When TbNiSi3 in Cmmm, No. 65 is calculated with r2SCAN (remark: 4f moments left out), the magnetization M is 0.00 μB per atom. We ran r2SCAN+rVV10 on Gd2SnO2Cl4 in P4mm, No. 99 and found that its magnetization M is 0.00 μB per atom. We ran r2SCAN, harmonic on Li2BiInS4 in C2/c and found that its r2SCAN-calculated lowest optical vibrational frequency at Γ (minus sign for imaginary modes) is 33 cm^-1, its r2SCAN wavenumber of the highest optical mode at Γ excluding the non-analytical term is 327 cm^-1, its r2SCAN minimum phonon frequency ω_min over cell-doubling modes (< 0 if imaginary) is 17 cm^-1, its softest unstable phonon frequency calculated with the r2SCAN functional (negative, or 0 if there is none) is 0 cm^-1, its highest lattice vibrational frequency from the r2SCAN meta-GGA is 335 cm^-1 and its r²SCAN mean phonon frequency is 170 cm^-1. When Sb12B2O21 in P1, No. 1 is calculated with r2SCAN with independent particles and HSE06's gap, where absorption reaches 1 per μm, the E(α = 1 μm⁻¹) is 3.65 eV. When CNOF5 in Cm is calculated with rev-vdW-DF2, the mean atomic volume is 14.8 Å³ per atom. We ran PBE on Mg2Zr2S5 in P-3m1 and found that its mean atomic volume is 20.4 Å³ per atom. We ran r2SCAN+rVV10 on RbAg3Te2 in C2/m and found that its maximum eigenvalue of the hole effective-mass tensor is 3.72 m0, its energy separation to the next band at the valence band maximum is 0.31 eV, its closest approach in energy of the next band to the lowest conduction band in the vicinity of the CBM is 0.71 eV and its minimum splitting between the top two valence bands near the VBM is 0.12 eV. When MgRhBi in F-43m is calculated with isotropic Eliashberg theory in PBEsol, the superconducting transition temperature from isotropic Eliashberg theory is 0.9 K.